Relaxed structures from a DFT study of SiBr2 adsorbed on Sc/Si-terminated ScSi(010) (axes c < a < b)

They can include metastable forms and reference structures, such as a clean host or a free molecule. Learned potentials proposed many of the starting structures, and made any amorphous part.

A slab (Br2Sc32Si33), relaxed in rev-vdW-DF2 with the first 32 atoms held:
67
Lattice="10.8048 0 0 -0.896 10.7675 0 0 0 25" pbc="T T F"
Sc 0.619 0.673 6
Sc 6.022 0.673 6
Sc 3.096 3.365 6
Sc 8.499 3.365 6
Sc 0.171 6.057 6
Sc 5.574 6.057 6
Sc 2.648 8.749 6
Sc 8.051 8.749 6
Si 3.321 0.673 6.562
Si 8.723 0.673 6.562
Si 0.395 3.365 6.562
Si 5.798 3.365 6.562
Si 2.873 6.057 6.562
Si 8.275 6.057 6.562
Si -0.053 8.749 6.562
Si 5.35 8.749 6.562
Si 4.559 2.019 8.182
Si 9.961 2.019 8.182
Si 1.634 4.711 8.182
Si 7.036 4.711 8.182
Si 4.111 7.403 8.182
Si 9.514 7.403 8.182
Si 1.186 10.095 8.182
Si 6.588 10.095 8.182
Sc 1.858 2.019 8.744
Sc 7.26 2.019 8.744
Sc 4.335 4.711 8.744
Sc 9.738 4.711 8.744
Sc 1.41 7.403 8.744
Sc 6.812 7.403 8.744
Sc 3.887 10.095 8.744
Sc 9.289 10.095 8.744
Sc 4.56 2.017 10.943
Sc 1.632 4.711 10.943
Sc 7.029 4.718 10.911
Sc 4.119 7.396 10.91
Sc 9.516 7.403 10.943
Sc 6.588 10.097 10.943
Sc 9.958 2.022 10.952
Sc 1.19 10.091 10.953
Si 1.877 2.039 11.519
Si 7.248 2.012 11.489
Si 4.324 4.699 11.505
Si 9.743 4.723 11.488
Si 1.404 7.391 11.488
Si 6.823 7.415 11.505
Si 3.899 10.101 11.488
Si 9.271 10.075 11.519
Si 0.62 0.673 13.026
Si 8.452 3.407 13.04
Si 2.694 8.707 13.039
Si 5.573 6.057 13.148
Si 6.021 0.673 13.173
Si 3.092 3.361 13.185
Si 0.172 6.057 13.171
Si 8.055 8.754 13.185
Sc 5.803 3.369 13.587
Sc 2.875 6.063 13.586
Sc 8.271 6.052 13.586
Sc 5.343 8.745 13.586
Sc 3.283 0.607 13.747
Sc 8.76 0.74 13.744
Sc 0.332 3.326 13.742
Sc 0.009 8.788 13.743
Si 0.625 0.674 15.408
Br 9.462 2.499 15.937
Br 1.687 9.608 15.939

A slab (Br2Sc32Si33), relaxed in rev-vdW-DF2 with the first 32 atoms held:
67
Lattice="10.8048 0 0 -0.896 10.7675 0 0 0 25" pbc="T T F"
Sc 0.619 0.673 6
Sc 6.022 0.673 6
Sc 3.096 3.365 6
Sc 8.499 3.365 6
Sc 0.171 6.057 6
Sc 5.574 6.057 6
Sc 2.648 8.749 6
Sc 8.051 8.749 6
Si 3.321 0.673 6.562
Si 8.723 0.673 6.562
Si 0.395 3.365 6.562
Si 5.798 3.365 6.562
Si 2.873 6.057 6.562
Si 8.275 6.057 6.562
Si -0.053 8.749 6.562
Si 5.35 8.749 6.562
Si 4.559 2.019 8.182
Si 9.961 2.019 8.182
Si 1.634 4.711 8.182
Si 7.036 4.711 8.182
Si 4.111 7.403 8.182
Si 9.514 7.403 8.182
Si 1.186 10.095 8.182
Si 6.588 10.095 8.182
Sc 1.858 2.019 8.744
Sc 7.26 2.019 8.744
Sc 4.335 4.711 8.744
Sc 9.738 4.711 8.744
Sc 1.41 7.403 8.744
Sc 6.812 7.403 8.744
Sc 3.887 10.095 8.744
Sc 9.289 10.095 8.744
Sc 9.965 2 10.941
Sc 1.634 4.697 10.935
Sc 7.017 4.713 10.941
Sc 4.124 7.396 10.917
Sc 9.5 7.402 10.934
Sc 1.178 10.107 10.917
Sc 4.553 2.046 10.952
Sc 6.616 10.091 10.951
Si 1.861 2.022 11.535
Si 7.259 2.017 11.49
Si 4.317 4.727 11.536
Si 9.73 4.703 11.466
Si 1.397 7.389 11.472
Si 6.815 7.406 11.535
Si 3.913 10.123 11.473
Si 9.307 10.078 11.536
Si 2.658 8.759 12.93
Si 6.03 0.682 13.149
Si 8.496 3.361 13.145
Si 0.144 6.027 13.077
Si 0.624 0.657 13.173
Si 3.085 3.409 13.198
Si 5.557 6.06 13.173
Si 8.096 8.741 13.198
Sc 8.718 0.673 13.6
Sc 0.383 3.37 13.59
Sc 5.799 3.36 13.6
Sc 8.281 6.045 13.59
Sc 3.326 0.626 13.671
Sc 2.828 6.213 13.746
Sc 0.106 8.717 13.746
Sc 5.303 8.75 13.671
Si 3.234 9.384 15.385
Br 1.482 7.485 15.948
Br 3.727 9.921 17.647
